SevenNet-0 (machine-learned potential) predicts that Ba4CoCuSi6 (Fmm2, no. 42) has a bulk modulus of 54 GPa.